{"formula": "SrPd2B2", "sg": "Fddd, #70", "xc": "PET-OMat-S (machine-learned potential)", "volume per atom [Å3/atom]": 16.3}
{"formula": "WMoN2", "sg": "P-6m2", "xc": "PET-OMat-S (machine-learned potential)", "volume per atom [Å3/atom]": 10.3}
{"formula": "Ca2TiGeO6", "sg": "I4/m, #87", "xc": "r²SCAN", "formation energy [eV/atom]": -3.01}
{"formula": "In2Ga2AsSb3", "sg": "R-3m, #166", "xc": "HSE06", "remark": "doubtful", "density of states within about 0.2 eV of the Fermi energy [states/eV per atom]": 0.430}
{"formula": "Th4N2As2SO", "sg": "C222, #21", "xc": "HSE06", "onset of the high-absorption region (α ≥ 10/μm) [eV]": 1.877, "power reflection coefficient at 589 nm [%]": 33.15, "index of refraction at 589 nm": 3.619, "k at 589 nm": 0.566, "index of refraction at 193 nm": 1.766, "k at 193 nm": 1.896}
{"formula": "Zr2V4TaMoGe4", "sg": "I4mm, #107", "xc": "r²SCAN", "lowest q = 0 optical phonon frequency ν_opt (minus sign if imaginary) [cm^-1]": 97.48}
{"formula": "Ag2Pb3", "sg": "P63/mmc, #194", "xc": "PBEsol", "volume per atom [Å3/atom]": 26.2}
{"formula": "In4GaB2As7", "sg": "Imm2, #44", "xc": "r²SCAN", "formation energy [eV/atom]": -0.12}